Calculated properties

| crystal | symmetry | theory | energy of formation [eV per atom] |
|---|---|---|---|
| NiRhCuZn | #216 | r²SCAN | -0.12 |